r2SCAN+rVV10 predicts that pseudomorphic Ta on bare cubic TaN(100) (remark: this method missed its lab check on wetting; includes a change of the substrate itself; a soft, vacancy-free slab, unlike the real crystal) has an energy per atom to add ML 3, referenced to strain-free bulk metal of -0.11 eV.